Simulation summary

With transition-state theory on HSE06-D3(BJ)//r²SCAN+rVV10 with a ωB97M-V cluster correction, we obtain for the reaction Si-N-H* + WF6 → Si-N-WF5* + HF (next cycle's ligand exchange; following N-H* + SiCl4 → N-SiCl3* + HCl and then N-SiCl3* + NH3 → N-SiCl2(NH2)* + HCl and then N-SiCl2(NH2)* + NH3 → N-SiCl(NH2)2* + HCl and then N-SiCl(NH2)2* + NH3 → N-Si(NH2)3* + HCl; the grafted Si is bonded to one NH of the surface) on β-Si3N4(0001) with 6.0 NH2 and 6.0 NH per nm² (1.50 nm² cell) (remark: r2SCAN+rVV10 missed its lab check on barriers) a log10 of the rate of crossing the barrier in s⁻¹ (from the gas at 1 Torr, per free site, 200 °C) of -1.5, a log10 of the rate of crossing the barrier in s⁻¹ (from the gas at 1 Torr, per free site, 300 °C) of -1.3, a log10 of the rate of crossing the barrier in s⁻¹ (from the gas at 1 Torr, per free site, 400 °C) of -1.1, a log10 of the rate constant of crossing the barrier in s⁻¹ (from the adsorbed state, 100 °C) of -1.9, a log10 of the rate constant of crossing the barrier in s⁻¹ (from the adsorbed state, 200 °C) of 1.3 and a log10 of the rate constant of crossing the barrier in s⁻¹ (from the adsorbed state, 300 °C) of 3.4.
Calculations on the P6₃mc phase of ZnO with 1.39% of its zinc atoms replaced by scandium (5.9×10²⁰ cm⁻³) (periodic array of neutral dopants, at the undoped r2SCAN lattice, no spin-orbit coupling) with r2SCAN (remark: the same calculation in HSE06 missed its lab check) yield a Fermi level above the valence band edge of 2.115 eV, a rise of the absorption edge of 0.971 eV, an optical effective mass of the electrons of 0.398 m_e and a unscreened plasma energy of 1.43 eV.
Calculations on the (N_{O} + Mg_{Al}) complex in alpha-aluminium oxide in R-3c (charge +2, C1 symmetry, local vibrational mode: the only one) with PBEsol at r²SCAN's lattice (remark: its lab check passed, but had no case like this; may lie within the host's longitudinal optical band) yield a harmonic wavenumber of 903 cm-1.
With PBE0-D3(BJ)//ωB97X-D3(BJ), we obtain for the gas-phase protolysis MoCl3F2 + HF → MoCl2F3 + HCl (remark: the same calculation in ωB97M-V missed its lab check on activation energies; the saddle lies below the separated products) an activation enthalpy at 298 K (from separated reactants, doublet path) of -6.5 kJ/mol.
With PBEsol on HSE06 geometries, we obtain for the (Ti_{Mg} + N_{O}) complex in magnesium monoxide (charge +2, spin 1/2, about C2v symmetry, nucleus: Mg with 5 O at 2.06 to 2.10 Å and 1 N at 2.25 Å, 2.25 Å from the atom with the most spin) a quadrupole coupling eQVzz/h of ²⁵Mg of 0.42 MHz and a net spin on the atom (in its Voronoi cell) of -0.003 electrons.
Calculations on an O atom (bonded to 1 In, 1 Ga and 2 Zn; 3.74 Å from the defect) at an O vacancy with one H 2.7 Å away (charge -1; as H on metal; the missing O was bonded to 1 Ga and 2 Zn; the metals nearest to the vacant site are Ga at 1.4 Å, Zn at 1.8 Å, Ga at 2.9 Å, Zn at 3.4 Å and Ga at 3.7 Å) in low-density a-InGaZnO4 (ρ = 5.53 g/cm³) with LAK on r²SCAN geometries (remark: such values missed their lab check; a learned potential made the glass; metals trap two of the electrons, and in HSE06 such forms are almost never as stable as charge +1) yield a quadrupole coupling C_Q of ¹⁷O of 2.41 MHz.
With r²SCAN+rVV10, we obtain for a surface Hf atom (bonded to 6 O, and to N of the adsorbate; 1.8 Å below the adsorbate-free surface's top heavy atom) beside the adsorbed product of the step O-H* + Ta(NMe2)5 → O-Ta(NMe2)4* + HNMe2 on HfO2(-111) (monoclinic, hydroxylated, 2.3 terminal OH + 2.3 bridging OH + 2.3 H2O per nm²) (coverage 0.76 per nm²) (remark: the product may have lower forms) a shortest bond length Hf-O of 2.01 Å, a longest bond length Hf-O of 2.49 Å and a bond length Hf-N (to the adsorbate) of 2.36 Å.
Calculations on hydrogenation of the surface acac ligand to Hacac* by HCOOH*, leaving HCOO*, on Rh(100) (Hacac: acetylacetone (enol), acac: acetylacetonate) with harmonic transition-state theory on rev-vdW-DF2 (remark: this method missed its lab check on barriers; a lower minimum lies just before the saddle) yield a log10 of the forward rate constant in s⁻¹ (200 °C, per site at unit coverages) of 13.0, a log10 of the forward rate constant in s⁻¹ (300 °C, per site at unit coverages) of 13.1 and a log10 of the forward rate constant in s⁻¹ (400 °C, per site at unit coverages) of 13.1.
Calculations on the As_{i} defect in γ-indium(II) selenide in R3m (in the growth that favours it most, with chemical potentials relative to the elements of -0.14 eV for As) with r²SCAN+rVV10 with HSE06 band edges (remark: a lower state may be missing; not checked against measurements) yield a formation energy with Fermi level at valence band top (charge +2) of 2.29 eV.
With transition-state theory on r²SCAN+rVV10, we obtain for a single lead atom on the (111) face of copper (remark: this method missed its lab check on barriers; only a scale, as the barrier is under 3 kT) a rate per path of hopping in the easiest direction (25 °C) of 1.5e+11 s⁻¹, a rate per path of hopping in the easiest direction (100 °C) of 2.1e+11 s⁻¹, a rate per path of hopping in the easiest direction (250 °C) of 3e+11 s⁻¹ and a rate per path of hopping in the easiest direction (400 °C) of 3.7e+11 s⁻¹.
With RPBE on r²SCAN geometries, we obtain for vacancy-mediated Ag diffusion in nickel disilicide in Fm-3m (starting from Ag on Ni's site and a vacancy of Ni, whose lowest pair has Ag moved to Si's site) (remark: the same calculation in r2SCAN missed its lab check; an upper bound) an activation energy of diffusion at a fixed vacancy concentration of 2.25 eV.
With rev-vdW-DF2, we obtain for HCl adsorbed on the mixed aluminum/nickel-terminated (110) face of NiAl already covered with 12.8 hydrogen atoms per square nanometer (0.94 nm² cell) a net Bader charge on the adsorbate of -0.06 e, a work function change on adsorption of 0.37 eV and a highest harmonic wavenumber of the adsorbate of 2549 cm-1.
With r2SCAN, we obtain for interstitial H near the interface of pseudomorphic Si on Si0.75Ge0.25(001) (6.8 Å into the Si from interface 1, bonded to 2 Si at charge +1, bonded to 1 Si at charge -1, Fermi level at the VBM of Si0.75Ge0.25, against H2 molecules) (remark: one site in one model; not checked against measurements) a formation energy (charge 0) of 1.63 eV and a formation energy (charge -1) of 1.96 eV.
Calculations on a free-standing (101) film of 6 cation layers cut from rutile (P42/mnm) GeO2 (2×1 cell, with 2 × (O replaced by 2 F) on each face per 46 Å² cell) with r²SCAN+rVV10 (remark: not checked against measurements; the k-mesh can miss a band edge) yield an electron affinity (from the bulk band edge, mean of both faces) of 6.66 eV.
Calculations on one cadmium atom on an unsupported 1T-phase HfSe2 monolayer with one selenium vacancy on the upper side (where it lands from above) with r²SCAN+rVV10 (remark: this method missed its lab check) yield a height above the sheet's mid-plane of 1.83 Å.
With harmonic transition-state theory on r²SCAN+rVV10//rev-vdW-DF2, we obtain for the elementary step HCOOH* → HCOO* + H* on CO-covered Ir(111) with 3.9 preadsorbed CO per nm² (1.03 nm² cell) (remark: the same calculation in rev-vdW-DF2 missed its lab check on clean surfaces' barriers) a log10 of the forward rate constant in s⁻¹ (200 °C) of 9.3, a log10 of the forward rate constant in s⁻¹ (300 °C) of 10.0, a log10 of the forward rate constant in s⁻¹ (400 °C) of 10.5 and a log10 of the backward rate constant in s⁻¹ (300 °C, per site at unit coverages) of 4.7.
With transition-state theory on PBEsol with r²SCAN+rVV10's prefactor, we obtain for a single Ni adatom at an A step (with a square microfacet) of Os(0001) (remark: the same calculation in r2SCAN+rVV10 missed its lab check on barriers) a rate per path of descending the step by a hop (25 °C) of 1000 s⁻¹, a rate per path of descending the step by a hop (100 °C) of 87000 s⁻¹, a rate per path of descending the step by a hop (250 °C) of 1.4e+07 s⁻¹ and a rate per path of descending the step by a hop (400 °C) of 2.2e+08 s⁻¹.
With ωB97M-V//ωB97X-D3(BJ), we obtain for the gas-phase abstraction Cu(P(CH3)3)(acac) + H → Cu(P(CH2)(CH3)2)(acac) + H2 (acac: acetylacetonate) (remark: this method missed its lab check on activation energies) an activation enthalpy at 298 K (from separated reactants, doublet path) of 35.1 kJ/mol.
With r²SCAN-D4/SMD//B3LYP-D4, we obtain for the HO2⁻-mediated cleavage of the Si-N bond of the silicon nitride cluster model Si(NHSiH3)(NH2)2-NH2 in water, the O-O bond of HO2⁻ staying intact (3 further explicit waters, etchant at 1 mol/L, associative path) (remark: this method missed its lab check) a Gibbs energy of the product complex relative to the separated reactants (25 °C) of -29.2 kJ/mol.
With r2SCAN, we obtain for Si3Ge (P-4m2) doped with bismuth to 3.8×10²⁰ cm⁻³ (1.04% of the silicon sites) (ordered alloy, periodic array of neutral dopants, site beside 2 Si and 2 Ge, at the undoped r2SCAN lattice, site symmetry mm2, no spin-orbit coupling) (remark: not checked against measurements; another form is close in energy, and other methods may prefer it) a band velocity relative to the undoped band's (corrected for the array's band folding, at the Fermi surface) of 0.97, a spectral weight kept by the unfolded band (at the Fermi surface) of 93 %, a share of the band on Bi (at the Fermi surface) of 3.0 % and a share of the band on the replaced atom before doping (at the Fermi surface) of 0.7 %.
With rev-vdW-DF2, we obtain for the band of the rock of CH2 bonded to C and three Ru (one mode per cell) at the reacting site after the step ZnEt2 → ZnEt* + Et* on uncovered (0001) face of ruthenium (1.0 nm² cell) (remark: not checked against measurements; the product may have lower forms) an infrared intensity (per cell, field normal to the surface) of 0.0 km/mol.
Calculations on the etch step *GaCl2 + *N + HF(g) + H2O(g) → *GaCl2-F + *N-H + H2O(g), where F is shared with Ga (HF splitting its H-F bond over GaCl2 and N, with H2O as the proton's relay) on GaN(0001) with Cl:Ga(top) = 3:4 (1.05 nm² cell) with ωB97M-V//r²SCAN+rVV10 (remark: not checked against measurements; a higher saddle may lie on the way; other bonds change too; the polar slab has an unscreened field; the saddle covers only a later part of the step) yield an activation barrier (from the adsorbed state) of 2.46 eV and a transition-state energy (relative to the separated reactants) of 0.89 eV.
Calculations on cleavage of Si-C in Si(OH)3-CH2F(aq) under acid hydrolysis by H3O⁺, cluster model of an as-deposited or plasma-exposed low-k dielectric film (3 further explicit waters, etchant at 1 mol/L, associative path) with r²SCAN-D4/SMD//B3LYP-D4 (remark: this method missed its lab check; the change with temperature is unreliable; probably too high, as the hydronium must stay beside the bond) yield a log10 of the Eyring rate per bond in s⁻¹ (80 °C, 1 mol/L of etchant) of -14.8 and a log10 of the Eyring rate per bond in s⁻¹ (160 °C, 1 mol/L of etchant) of -11.4.
With r²SCAN+rVV10, we obtain for a slab of Pca2_1 Hf0.5Zr0.5O2(111) in contact on both sides with the (111) surface of short-circuited iridium electrodes (6 cation planes thick, ordered alloy, fcc Ir strained to fit the film, abrupt single-domain model, polarization counted from cubic fluorite, with 1/2 N added for each outermost cation at its top interface, polarized away from the top interface, planes counted from the interface that the polarization points away from) (remark: not checked against measurements) a density of states at the Fermi level in cation plane 1 of 0.024 per eV per cation, a density of states at the Fermi level in cation plane 2 of 0.0013 per eV per cation, a density of states at the Fermi level in cation plane 3 of 8.8e-05 per eV per cation, a density of states at the Fermi level in cation plane 4 of 0.00015 per eV per cation, a density of states at the Fermi level in cation plane 5 of 0.0039 per eV per cation and a density of states at the Fermi level in cation plane 6 of 0.063 per eV per cation.
Calculations on acidic Si-O hydrolysis of Si(OH)3-OTi(OH)3 (Ti silicate cluster) with H3O⁺(aq) (3 further explicit waters, etchant at 1 mol/L, associative path) with PBE0-D3(BJ)/SMD//B3LYP-D4 (remark: this method missed its lab check; includes the metal's uptake of water; the metal may hold too few waters; forms with a further bridge, which can be much lower, were left out) yield a Gibbs energy of the reactant complex relative to the separated reactants (25 °C) of 6.2 kJ/mol, a Gibbs energy of the first transition state relative to the separated reactants (Si-O forms and H transfer, 25 °C) of 52.9 kJ/mol, a Gibbs energy of the intermediate relative to the separated reactants (adduct, 25 °C) of 50.1 kJ/mol, a Gibbs energy of the second transition state relative to the separated reactants (Si-O breaks, 25 °C) of 59.7 kJ/mol and a Gibbs energy of the product complex relative to the separated reactants (25 °C) of 25.9 kJ/mol.
With r2SCAN, we obtain for the Σ85 (13 1 0)[001] symmetric tilt grain boundary in bcc Mo (remark: not checked against measurements) a work of cleaving the perfect crystal on the boundary's planes of 7.03 J/m².
With r²SCAN+rVV10, we obtain for 11.6 HF nm⁻² on initially bare hexagonal La2O3(0001) (1.20 nm² cell) (remark: a rebuilt layer, which a real surface needn't reach; from a provisional projection) a mean F-La ICOHP (added F bonded to 4 La, with at least one of those over 0.6 Å above it) of -2.28 eV and a mean F-La bond order ICOBI (added F bonded to 4 La, with at least one of those over 0.6 Å above it) of 0.24.
Calculations on an O atom (bonded to 2 Ga and 1 Zn; 2.67 Å from the defect) at an O vacancy holding one H (charge +1; as H on metal; the missing O was bonded to 3 Ga; nearest metals Ga at 1.6 Å, Ga at 1.9 Å, Ga at 2.3 Å, Ga at 3.2 Å and Ga at 3.6 Å) in amorphous GaZnO_x (Ga/Zn = 5/1) with HSE06 on r²SCAN geometries (remark: such values missed their lab check; a learned potential made the glass; includes a lasting rearrangement of the glass) yield a quadrupole coupling C_Q of ¹⁷O of 5.44 MHz.
Calculations on randomly placed Ta atoms on Ti sites in TiSi2 in Fddd (2.9 per 100 lattice sites, or 9% of the Ti sites) with r²SCAN on PBEsol geometries yield a density of states at the Fermi level of 0.32 states/(eV atom).
With r2SCAN, we obtain for an O vacancy with 2 neighboring O replaced by 2 N, near the a-HfO2/a-In3GaZn2O8 interface (0.5 Å into the amorphous In3GaZn2O8 from interface 1) (remark: one site in one model; one charge is only metastable; the glass itself may hold the carrier; involves a charge at which two N have bonded as N2 or its anion; the defect moves or rebonds away from this site; the same calculation in HSE06 missed its lab check) a transition level above valence band of amorphous In3GaZn2O8 (+5/-2) of 1.41 eV.
Calculations on the aqueous cleavage of the Si-Si bond of Si(NH2)3-SiH3 (a cluster model of silicon-rich nitride) by water (3 further explicit waters, in pure water, associative path) with ωB97M-V/SMD//B3LYP-D4 (remark: this method missed its lab check) yield a Gibbs energy barrier at 25 °C (largest rise from the reactants or any minimum reached first) of 73.0 kJ/mol and a log10 of the Eyring rate per bond in s⁻¹ (25 °C, in pure water) of 0.0.
With r2SCAN, we obtain for a Zn atom (bonded to 4 O; 3.08 Å from the defect) at interstitial H (charge -1; as H on metal; nearest metals Zn at 1.6 Å, In at 2.0 Å, Zn at 2.4 Å, Zn at 2.7 Å and Zn at 3.1 Å) in amorphous InZnO_x (In/Zn = 1/1) (remark: not checked against measurements; a learned potential made the glass; usually not the lowest form at this charge; includes a lasting rearrangement of the glass; without the cell's charged background, about 0.2 eV higher per unit of positive charge; with the core hole its sign may differ) an initial-state Zn 1s binding-energy shift (relative to its element's mean in the defect-free film) of 0.14 eV and an initial-state Zn 1s binding-energy shift (relative to the same atom without the defect) of -0.01 eV.